DFT results

CsLiBe2I4Cl2 (No. 1) | r²SCAN+rVV10 | volume per atom 31.8 Å^3/atom
MgNiPt2O6 (No. 146) | r²SCAN+U | volume per atom 10.7 Å^3/atom
CsNbMoTe4 (Pbcm) | HSE06 | volume per atom 32.6 Å^3/atom
GeSiBr (No. 194) | rev-vdW-DF2 | volume per atom 26.0 Å^3/atom
AlRhO3 (No. 194) | r2SCAN | volume per atom 9.8 Å^3/atom
NbVTe2Cl6O2F8 (No. 8) | r²SCAN+rVV10 | volume per atom 18.2 Å^3/atom
Au2InSb (No. 187) | r2SCAN | volume per atom 22.9 Å^3/atom
CuSn4Se4I (No. 156) | HSEsol | volume per atom 26.5 Å^3/atom
Mg2CdZn2Se5 (No. 44) | r²SCAN+rVV10 | volume per atom 25.0 Å^3/atom
CuZnSn (No. 216) | r²SCAN+rVV10 | volume per atom 17.8 Å^3/atom
AgPb3 (No. 123) | r²SCAN+rVV10 | volume per atom 26.7 Å^3/atom
Nb2ON2F (No. 65) | r2SCAN | volume per atom 11.9 Å^3/atom
Li2HfTiRhIrGeSi (No. 160) | r²SCANh | volume per atom 14.0 Å^3/atom
MgIn2 (No. 129) | r²SCAN+rVV10 | volume per atom 24.1 Å^3/atom
Na5Mg3SbN (P4mm) | r2SCAN | volume per atom 28.1 Å^3/atom
ScTaB4 (P6/mmm) | r2SCAN | volume per atom 9.4 Å^3/atom